Simulation summary

Task: estimate the DFT-r2SCAN result for Ga₂PtZr₂ [C2/m, No. 12].
Answer: states at the Fermi level 0.77 per eV per atom

Task: estimate the DFT-r2SCAN result for Ga₃V₄Zr₂N₃ [C2/c, No. 15].
Answer: states at the Fermi level 0.45 per eV per atom

Task: estimate the DFT-r2SCAN result for La2NiAuC [P4/mmm].
Answer: states at the Fermi level 0.78 per eV per atom

Q: What does r²SCAN+U give for NiCu₆Y₂Ba₄O₁₅ [Cm, No. 8]?
A: The states at the Fermi level is 0.15 per eV per atom.

Task: estimate the DFT-r2SCAN result for Ba5Al5Pb [P-6m2].
Answer: states at the Fermi level 0.33 per eV per atom

Task: estimate the DFT-r2SCAN result for PdIrFe [P4/nmm, No. 129].
Answer: states at the Fermi level 0.75 per eV per atom

Q: What does DFT-r2SCAN give for L21 InAg₂Er?
A: The states at the Fermi level is 0.33 per eV per atom.

Q: What does r²SCAN+rVV10 give for SnCa₂SrN [P4/mmm, No. 123]?
A: The states at the Fermi level is 0.60 per eV per atom.

Q: What does DFT-r2SCAN give for Sn₃NbTi₅ [P6₃/mcm, No. 193]?
A: The states at the Fermi level is 0.64 per eV per atom.

Q: What does DFT-r2SCAN give for AlGa₃Ag [Pmma, No. 51]?
A: The states at the Fermi level is 0.30 per eV per atom.

Q: What does DFT-r2SCAN give for Sn₃La₅Ca [P6₃/mcm, No. 193]?
A: The states at the Fermi level is 0.56 per eV per atom.

Task: estimate the DFT-r2SCAN result for Ag₂Sc [I4/mmm, No. 139].
Answer: states at the Fermi level 0.37 per eV per atom

Task: estimate the DFT-r2SCAN result for La3Mg2Ga [P-3m1].
Answer: states at the Fermi level 1.00 per eV per atom

Task: estimate the DFT-r2SCAN result for ZnV₄C₂Sb [P6̄m2, No. 187].
Answer: states at the Fermi level 0.47 per eV per atom

Task: estimate the DFT-r2SCAN result for La9InSn2 [P4/mmm].
Answer: states at the Fermi level 1.15 per eV per atom

Task: estimate the DFT-r2SCAN result for Ru₂CaP₂ [I4/mmm, No. 139].
Answer: states at the Fermi level 0.25 per eV per atom

Q: What does DFT-r2SCAN give for Ni₆CoFe₃ [P2₁/m, No. 11]?
A: The states at the Fermi level is 0.62 per eV per atom.

Q: What does DFT-r2SCAN give for YMgAgZn [F-43m]?
A: The states at the Fermi level is 0.45 per eV per atom.

Q: What does DFT-r2SCAN give for Sc₅Ge₄ [Pnma, No. 62]?
A: The states at the Fermi level is 0.45 per eV per atom.

Task: estimate the r²SCAN+rVV10 result for BaAu4SnSb2 [P4/mmm].
Answer: states at the Fermi level 0.32 per eV per atom

Task: estimate the DFT-r2SCAN result for Al₃Pt₄Y [R3̄m, No. 166].
Answer: states at the Fermi level 0.22 per eV per atom

Task: estimate the DFT-r2SCAN result for GaIrRhTa [I4̄m2, No. 119].
Answer: states at the Fermi level 0.19 per eV per atom

Q: What does DFT-r2SCAN give for In₂Cu₃Pd₄ [C2/m, No. 12]?
A: The states at the Fermi level is 0.32 per eV per atom.

Task: estimate the DFT-r2SCAN result for Pt₃FeLa₂Si₄ [P4̄m2, No. 115].
Answer: states at the Fermi level 0.40 per eV per atom